Calculated properties

Formula  Space group  System  Functional  Remark  Result
vanadium disilicide  P6222, no. 180  C_Si defect  DFT-r2SCAN  not checked against measurements  formation energy relative to the most stable C site in the extreme Si-rich limit, where a native defect has zero formation energy 2.40 eV
rhodium silicide  P213, no. 198  V_Rh–C_i pair, in a hole beside the vacant site  DFT-r2SCAN  not checked against measurements  formation energy relative to the most stable C site in the extreme Rh-rich limit, where a native defect has zero formation energy 2.62 eV; formation energy relative to the most stable C site in the extreme Si-rich limit, where a native defect has zero formation energy 0.00 eV; ΔEf relative to the most stable C site (midpoint chemical potentials) 0.68 eV